DD-RSH-CAM gives aluminum-site barium in ordered Ga0.5Al0.5Sb (space group P-4m2, #115) (atomically ordered alloy) a distance from the Ba atom to its nearest neighbour, Sb (charge +1) of 3.13 Å, a displacement of the Ba atom from the lattice site (charge +1) of 1.29 Å, a distance from the Ba atom to its nearest neighbour, Sb (charge -1) of 3.16 Å and a displacement of the Ba atom from the lattice site (charge -1) of 1.37 Å.

r²SCAN+rVV10 gives aluminum-site barium in aluminum antimonide a distance from the Ba atom to its nearest neighbour, Sb (charge +1) of 3.18 Å, a displacement of the Ba atom from the lattice site (charge +1) of 1.37 Å, a distance from the Ba atom to its nearest neighbour, Sb (charge 0) of 3.17 Å, a displacement of the Ba atom from the lattice site (charge 0) of 1.33 Å, a distance from the Ba atom to its nearest neighbour, Sb (charge -1) of 3.14 Å and a displacement of the Ba atom from the lattice site (charge -1) of 1.30 Å.